Simulation summary

Q: What does HSE06 give for oxygen-doped wurtzite Al0.83Sc0.17N (12.5% of the anion sites) with 4.17% compensating cation vacancies (no applied stress, one SQS realization with cell contents Al38Sc8N42O6) (remark: the same calculation in r2SCAN+rVV10 missed its lab check)?
A: The ion-clamped dielectric constant perpendicular to c is 4.21 and the ε∞,∥ is 4.41.

Q: What does ωB97M-V/SMD//B3LYP-D4 with no outer waters give for the aqueous half-reaction [MoOF4(H2O)]⁻ + H⁺ + e⁻ ⇌ [MoF4(OH)(H2O)]⁻ (remark: this method missed its lab check; the method's mean absolute error on like measurements is 0.49 V)?
A: The standard-state reduction potential referenced to SHE is -0.34 V.

Q: What does harmonic transition-state theory on rev-vdW-DF2 give for dissociation of adsorbed CF into C* and F* on Ru(0001) (remark: this method missed its lab check on barriers)?
A: The log10 of the forward rate coefficient in s⁻¹ at 200 °C is 2.9, the log10 of the forward rate coefficient in s⁻¹ at 300 °C is 4.6, the log10 of the forward rate coefficient in s⁻¹ at 400 °C is 5.9 and the 300 °C reverse rate constant per site at unit coverages, log10(k/s⁻¹) is 1.3.

Q: What does HSE06 on r2SCAN geometries give for an O atom (bonded to 2 In and 1 Ga; 3.86 Å from the defect) at an O vacancy (charge +2; the missing O was bonded to 1 In, 1 Ga and 2 Zn; nearest metals Zn at 2.2 Å, Zn at 2.4 Å, In at 2.4 Å, Ga at 3.0 Å and In at 3.6 Å) in amorphous InGaZnO4 (remark: such values missed their lab check; a learned potential made the glass; includes a lasting rearrangement of the glass)?
A: The NQCC C_Q for ¹⁷O is 5.08 MHz.

Q: What does rev-vdW-DF2 give for the reaction cyclo[CH2CH2CHCHCH]* → CpH* + H* on N-terminated ε-TaN(10-11) (remark: this method missed its lab check; the barrier may be too low, as DFT didn't follow the whole path)?
A: The forward activation barrier from the adsorbed reactant is 0.81 eV.

Task: estimate the PBEsol result for ZrO2 in the polar orthorhombic Pca2_1 structure with La replacing 6.25% and Ga replacing 6.25% of the cations, charge-balanced by vacancies on 3.12% of the O sites (mechanically free, single Zr28La2Ga2O62 SQS, monodomain, long axis as 1, polarization as 3, sign of P taken from the fluorite reference) (remark: not checked against measurements; the polar phase is strongly distorted).
Answer: d33 0.1 pm/V, d31 24.2 pm/V, d32 -23.9 pm/V, d15 0.4 pm/V, d24 21.1 pm/V and clamped-film piezoelectric coefficient d33,f along c -2.33 pm/V

Q: What does r2SCAN+rVV10 give for a Co atom (in a molecule with no bond to the surface; bonded to 5 C and Co; one of 2 alike) of intact adsorbed dicobalt hexacarbonyl tert-butylacetylene on amorphous SiO2 surface with OH at an areal density of 4.1 nm⁻² (adsorbed at a surface density of 0.69 × 10¹⁴ per cm²) (remark: one small patch, and a learned potential made the glass; the surface is metastable, as it has a lower form)?
A: The minimum Co–C bond length is 1.75 angstrom, the maximum Co–C bond length is 1.95 angstrom, the length of the Co–Co bond is 2.45 angstrom and the vertical offset Δz from the highest non-H atom of the pre-adsorption surface is 0.3 angstrom.

Task: estimate the rev-vdW-DF2 result for an adlayer of CH3 on Cu(111) (0.9 nm² cell).
Answer: Φ at 5.5 adsorbates per nm² 4.05 eV, average QTAIM (Bader) charge per adsorbate at 5.5 nm⁻² -0.32 e, Φ at 6.7 adsorbates per nm² 4.08 eV, average QTAIM (Bader) charge per adsorbate at 6.7 nm⁻² -0.32 e, Φ at 7.8 adsorbates per nm² 4.29 eV and average QTAIM (Bader) charge per adsorbate at 7.8 nm⁻² -0.30 e

Task: estimate the r2SCAN+SOC + Boltzmann transport with a constant mean free path result for orthorhombic HfAu3 in Pmmn, No. 59 (r2SCAN-relaxed structure, a < c < b) (remark: the same calculation in r2SCAN missed its lab check; a component's sign depends on the scattering that is assumed; so anisotropic that a polycrystal's value can lie far from the mean).
Answer: normal Hall coefficient at 295 K (low field along a, negative for n-type conduction) -1.73 ×10⁻¹⁰ m³/C, weak-field ordinary Hall coefficient at 295 K with the magnetic field along the b axis 0.242 ×10⁻¹⁰ m³/C, low-field ordinary RH (295 K, H ∥ c) 0.384 ×10⁻¹⁰ m³/C and directionally averaged low-field Hall coefficient R0 at T = 295 K -0.368 ×10⁻¹⁰ m³/C

Task: estimate the HISS result for a Ga vacancy with added 3 H near the interface of amorphous Al2O3 on amorphous InGaZnO4 (within non-crystalline InGaZnO4, 0.4 Å from interface no. 1) (remark: one site in one model; includes a wider rearrangement of the stack; the same calculation in HSE06 missed its lab check).
Answer: ε(+4/0) − E_VBM, a-InGaZnO4 1.83 eV

Task: estimate the r2SCAN+rVV10//rev-vdW-DF2 result for CH2 adsorbed on Mo(110) (remark: the same calculation in rev-vdW-DF2 missed its lab check).
Answer: ΔE_form (ref. CH4(g) and H2(g)) 0.19 eV

Task: estimate the LC-ωPBE-D3(BJ)/SMD//B3LYP-D4 result for Ge(OH)2F–OGe(OH)3 + H3O⁺(aq) (Ge–O acid hydrolysis, GeO2 cluster model) (3 extra explicit H2O, [etchant] = 1 M, associative pathway) (remark: this method missed its lab check; in ωB97M-V/SMD it lies below a neighboring minimum, so is no barrier from that side; probably too high, as the hydronium must stay beside the bond).
Answer: ΔG(separated reactants → H-transfer TS3) at 25 °C 37.9 kJ mol⁻¹